DFT results

Compound & Space group & System & Functional & Remark & Result \\
\hline
cobalt distannide & I4/mcm & Hf incorporated on the Co sublattice, substituted fraction x = 1/8 & DFT (PBEsol) & - & density of states within about 0.4 eV of the Fermi level 0.598 states/eV per atom \\
copper(II) tantalate(001) slab & P-1 & 5.9 Å slab & r2SCAN+SOC & not the ground state & electron affinity 3.75 eV \\
MgBa2F6(10-10) slab & P-3m1 & 14.9 Å slab & optB88-vdW & - & electron affinity 1.01 eV \\
V7Ta6(10-11) slab & R-3m & 4.3 Å slab & r2SCAN+SOC & - & density of states within about 0.2 eV of the Fermi level 1.494 states/eV per atom \\
Ni5Mn2Ge & Pbam & Zn incorporated on the Ni sublattice (site 3 of 3), substituted fraction x = 1/20 & r2SCAN meta-GGA & - & substitution energy 0.24 eV \\
Ga2ScLa(110) slab & Fm-3m & 10.0 Å slab & r2SCAN meta-GGA & - & work function 3.30 eV \\
CaB2S4 & Cccm & Sc incorporated on the Ca sublattice, substituted fraction x = 1/6 & DFT (PBEsol) & doubtful: the moment doesn't fit the electron count, so bands are partly filled on this k-mesh & net spin moment of the cell 0.804 μB; largest spin moment on one atom 0.395 μB \\
SnInSb & P3m1 & Zn incorporated on the In sublattice, substituted fraction x = 1/9 & DFT (PBEsol) & - & density of states within about 0.4 eV of the Fermi level 0.464 states/eV per atom \\
Bi2TeSe3Cl8 & P1 & - & HSE06+D3 & - & mean distance from Se to its 2 nearest neighbours 2.354 Å \\
NiRhP & P4/nmm & Cu incorporated on the Ni sublattice, substituted fraction x = 1/8 & HSE06 hybrid DFT & doubtful & substitution energy 1.25 eV \\
zircon scandium orthovanadate & - & Se incorporated on the vanadium sublattice, substituted fraction x = 1/6 & DFT (PBEsol) & doubtful: the k-mesh, or the interpolation on it, may be too coarse & net spin moment of the cell 0.111 μB; largest spin moment on one atom 0.017 μB \\
Al3CuZr3Ge2 & P-62m & neutral Al vacancy, simulation box of 27 atoms & r2SCAN meta-GGA & - & density of states within about 0.4 eV of the Fermi level 0.475 states/eV per atom \\
nickel metasilicate & C2/c & - & DFT (PBEsol) & - & net moment 0.40 μB/atom \\
α-Ta2C & P-3m1 & Ru substituting for Ta, 1 in 18 & r2SCAN meta-GGA & - & lattice constant a 3.104 Å; lattice constant c 4.913 Å; mean distance from the doped site to its 3 nearest neighbours 2.174 Å; change in volume per atom -1.004 % \\
Hf5S8 & R-3m & - & r2SCAN meta-GGA & - & lattice constant a 7.166 Å; lattice constant c 17.74 Å \\
CaPtGe & P213 & - & PET-OMat-S (machine-learned potential) & without LO-TO splitting & top optical phonon 253 cm-1 \\
strontium tellurate & I41/a & neutral interstitial H, 24 atoms per supercell, pure elements as reference & PET-OMat-S (machine-learned potential) & - & defect formation energy -0.05 eV \\
Zr3Ge3N8 & Imm2 & neutral N vacancy (next to 3 Ge and 1 Zr), 28-atom cell & r2SCAN meta-GGA & - & mean outward shift of the defect site's first shell of neighbours 0.008 Å; largest shift of a host atom 0.137 Å \\
Al3CuFe2 & P4/mmm & - & r2SCAN meta-GGA & doubtful & elastic constant C11 123.9 GPa; elastic constant C12 175.7 GPa; elastic constant C13 89.73 GPa; elastic constant C33 233.7 GPa; elastic constant C44 94.11 GPa \\
Ag3MnP2O8 & P-1 & neutral O vacancy (site 4 of 4), 42-atom cell & HSE06 hybrid DFT & - & mean outward shift of the defect site's first shell of neighbours 0.044 Å; largest shift of a host atom 1.166 Å \\
ZnZr4N3 & P63/mmc & neutral Zn self-interstitial, simulation box of 48 atoms & HISS & - & density of states within about 0.4 eV of the Fermi level 0.226 states/eV per atom \\
Ag2Ti(10-11) slab & P6/mmm & 6.7 Å slab & OFR2 & doubtful: it includes the strain energy of another functional's geometry & surface energy 1.37 J/m2 \\
double perovskite La2MgGeO6 & - & Mo incorporated on the Mg sublattice, substituted fraction x = 1/4 & DD-r2SCANH & - & theoretical widest gap near the Fermi level 2.825 eV; theoretical gap between filled and empty levels 2.818 eV; net spin moment of the cell 2 μB; largest spin moment on one atom 1.307 μB \\
chalcopyrite CuBSe2 & I-42d & Pd incorporated on the Cu sublattice, 6.25% Pd doping & PBEsol+DMFT & - & largest lasting moment of a d shell in the paramagnet 0.035 μB; largest instantaneous moment of a d shell 0.430 μB \\